Computed values

* CdPb3SSeTe2 (space group Fmmm): PET-OMAD-S (machine-learned potential) ΔHf -0.39 eV per atom
* Ca2MgPd2 (space group Immm): PBEsol ΔHf -0.63 eV per atom